Computed values

SiH2Cl* ⟶ SiH2* + Cl* at the Si-terminated (011) facet of RhSi (MnP structure type, lattice constants b < a < c) | r2SCAN+rVV10//rev-vdW-DF2 (remark: not checked against measurements) | reaction energy (each species adsorbed separately) -0.15 eV
Cl-transfer step from adsorbed AlCl2 to the Ir(111) surface, AlCl2* → AlCl* + Cl* | rev-vdW-DF2 (remark: this method puts whole depositions too far uphill) | reaction energy (each species adsorbed separately) 0.05 eV
loss of one I atom from adsorbed TaI5 to the surface, forming TaI4* and I*, on Si-terminated TaSi2(10-12) | r2SCAN+rVV10//rev-vdW-DF2 (remark: this method puts whole depositions too far uphill; the surface itself rearranges) | reaction energy (each species adsorbed separately) -1.45 eV
4H-polytype SiC(0001) otherwise covered by H, reaction GeH4(g) → GeH3* + H* (dissociative adsorption) at two neighbouring top atoms (bare Si and bare Si), 0.98 nm² supercell | HSE06-D3(BJ)//r2SCAN+rVV10 (remark: not checked against measurements; its electronic state is in doubt; other bonds change too) | reaction energy (from the separated reactants to the product) -2.16 eV